formula, case, theory, remark, ⁷¹Ga quadrupole coupling constant (C_Q) [MHz]
amorphous InGaZnO4 of low density (4.75 g/cm³), "Ga atom (bonded to 4 O; 2.46 Å from the defect) at interstitial H (charge -1; as a hydroxyl; nearest metals Ga at 2.5 Å, Zn at 2.7 Å, In at 2.8 Å, In at 3.1 Å and In at 3.1 Å)", LAK on r²SCAN geometries, "such values missed their lab check; a learned potential made the glass; metals trap two of the electrons, and in HSE06 such forms are almost never as stable as charge +1; includes a lasting rearrangement of the glass", -19.5